{"compound": "low-density amorphous InGaZnO4 (5.24 g/cm³)", "system": "Ga atom (bonded to 4 O; 3.38 Å from the defect) at interstitial H (charge +1; as a hydroxyl; nearest metals In at 2.8 Å, Zn at 2.9 Å, In at 3.0 Å, Zn at 3.0 Å and In at 3.1 Å)", "method": "LAK on r2SCAN geometries", "remark": "such values missed their lab check; a learned potential made the glass; includes a lasting rearrangement of the glass", "quadrupole coupling C_Q of ⁷¹Ga [MHz]": 17.5}
{"compound": "amorphous Si3N4 with 4.3 NH2 and 4.3 NH per nm²", "system": "(cyclopentadienyl)tris(dimethylamido)hafnium adsorbed on a full inhibitor layer of CF3COOH (bound by CF3COOH + NH2* → C2O2F3* + NH3; 3.4 per nm²), 1.16 nm² cell", "method": "r2SCAN+rVV10", "remark": "not checked against measurements; one patch of a glass that a learned potential made; the slab has a lower form", "molecular adsorption energy (negative if bound) [eV]": -0.84}
{"compound": "HfCl4 adsorbed on bare monoclinic HfO2(-111)", "system": "coverage 0.76 per nm², intact", "method": "RPA@PBEsol//r2SCAN+rVV10", "remark": "not checked against measurements; partly dissociated, with a bond stretched by over 18%", "adsorption energy (negative if bound) [eV]": -3.26}
{"compound": "Sr–Xe pair (neutral atoms, isolated)", "system": "lowest electronic state found, classical scattering, repulsive part of the potential, vs. center-of-mass energy", "method": "scalar-relativistic CCSD(T)", "remark": "not checked against measurements", "momentum-transfer cross section (at 100 eV) [Å²]": 6.28, "momentum-transfer cross section (at 300 eV) [Å²]": 3.67, "momentum-transfer cross section (at 1000 eV) [Å²]": 1.92, "momentum-transfer cross section (at 3000 eV) [Å²]": 1.01}
{"compound": "free-standing (111) slab of polar orthorhombic (Pca21) Hf0.5Zr0.5O2 with 5 cation layers", "system": "[001] polar axis, layer-by-layer Hf/Zr ordering, peroxide-type O adsorption on both faces (4 added O per face per 45 Å²)", "method": "r2SCAN+rVV10", "remark": "not checked against measurements; the k-mesh can miss a band edge", "ionisation energy (polarization's positive face) [eV]": 6.59, "ionisation energy (polarization's negative face) [eV]": 7.69, "electron affinity (polarization's positive face) [eV]": 4.18, "electron affinity (polarization's negative face) [eV]": 5.28, "computed band gap (counting any surface states) [eV]": 2.41}
{"compound": "N–Ar pair (neutral atoms, isolated)", "system": "spin-polarized (unrestricted), lowest state found", "method": "scalar-relativistic r2SCAN", "net number of unpaired spins (0.35 Å apart)": 1, "net number of unpaired spins (0.4 Å apart)": 1, "net number of unpaired spins (0.45 Å apart)": 1, "net number of unpaired spins (0.5 Å apart)": 1, "net number of unpaired spins (0.6 Å apart)": 1, "net number of unpaired spins (0.7 Å apart)": 1}
{"compound": "reaction AlH2(EtCp)* → AlH(EtCp)* + H* on Al/Ni-terminated NiAl(110)", "method": "harmonic transition-state theory on rev-vdW-DF2", "remark": "this method missed its lab check on barriers; no saddle, as the path falls straight to the products", "log10 of the forward rate constant in s⁻¹ (200 °C)": 10.8, "log10 of the forward rate constant in s⁻¹ (300 °C)": 11.0, "log10 of the forward rate constant in s⁻¹ (400 °C)": 11.1, "log10 of the backward rate constant in s⁻¹ (300 °C, per site at unit coverages)": 10.5, "log10 of the reaction probability per collision from the gas (300 °C)": 0.0}
{"compound": "φ-In2Ag", "method": "RPBE + Boltzmann transport", "remark": "the same calculation in r2SCAN missed its lab check", "phonon-limited resistivity at 373 K (along a) [μΩ cm]": 19.2, "phonon-limited resistivity at 373 K (along c) [μΩ cm]": 23.0, "phonon-limited resistivity at 373 K (averaged over directions) [μΩ cm]": 20.3}
{"compound": "(2×1)-reconstructed Si(100) surface with each dimer atom capped by a single H", "system": "band of the antisymmetric Ru-C stretch of CH bonded to two C and Ru (mixed with the skeletal bend at CH bonded to two C and Ru; one mode per cell) at the reacting site after the step Si-H* + RuCp2 → Si-Ru(C5H5)* + CpH, supercell cross-section 1.2 nm²", "method": "r2SCAN+rVV10", "remark": "the product may have lower forms", "mean length of the stretching bonds [Å]": 2.200, "Cartesian force constant between the bond's two atoms (along the bond) [eV/Å²]": 6.2, "share of the named motion in the band [%]": 67}
{"compound": "the gas-phase dissociation MoCl3(NCMe)⁺ → MoCl3⁺ + MeCN", "system": "NCMe: acetonitrile", "method": "ωB97M-V//ωB97X-D3(BJ)", "remark": "not checked against measurements", "dissociation energy at 0 K [eV]": 2.84}
{"compound": "rutile TiO2/HfO2 (001) superlattice", "system": "alternating 2 and 1 cation layers, zero stress, space group P21/c, ideal rutile axes with a ≤ b", "method": "GGA-PBEsol", "remark": "the same calculation in r2SCAN+rVV10 missed its lab check; the rutile cell can't hold a distortion that may lower it; functionals give different space groups; undoped rutile TiO2 comes out much too soft", "soft-mode frequency along a [cm-1]": 143, "soft-mode frequency along b [cm-1]": 156, "soft-mode frequency along c [cm-1]": 173, "soft-mode share of the ionic permittivity along a": 0.75, "soft-mode share of the ionic permittivity along b": 0.70, "soft-mode share of the ionic permittivity along c": 0.62}
{"compound": "amorphous In-Zn oxide (In:Zn = 2:1)", "system": "O atom (bonded to 2 In and 1 Zn at 1.91 to 2.12 Å), defect-free, quenched sample 1", "method": "LAK on r2SCAN geometries", "remark": "such values missed their lab check; a learned potential made the glass", "quadrupole coupling C_Q of ¹⁷O [MHz]": 4.19}